Simulation summary

Within r2SCAN+rVV10, AgHfF7 in No. 4 is found to have a largest atomic moment of 1.00 μB, a magnetisation of 0.00 T and a lead of parallel spins over the best other order of -2 meV per magnetic atom.

SnNb2SeS4 in No. 14 was studied in r2SCAN+rVV10, where its largest atomic moment equals 0.39 μB, its magnetisation equals 0.00 T, its size of the spin polarisation at Fermi level equals 0.00 % and its lead of parallel spins over the best other order equals -11 meV per magnetic atom.

UMnPt6 in No. 123 was studied in r2SCAN meta-GGA, where its largest atomic moment equals 4.30 μB, its magnetisation equals 0.52 T, its size of the spin polarisation at Fermi level equals 55 % and its lead of parallel spins over the best other order equals 19 meV per magnetic atom.

Within r2SCAN meta-GGA, LiV3O4 in No. 65 is found to have a largest atomic moment of 1.88 μB, a magnetisation of 0.00 T, a size of the spin polarisation at Fermi level of 0.00 % and a lead of parallel spins over the best other order of -294 meV per magnetic atom.